MnFeCo2 (Fm-3m) by r2SCAN => total DOS at the Fermi energy 0.39 per eV per atom
tetragonal ScFe₂Si₂ (I4/mmm, no. 139) by r2SCAN => total DOS at the Fermi energy 0.35 per eV per atom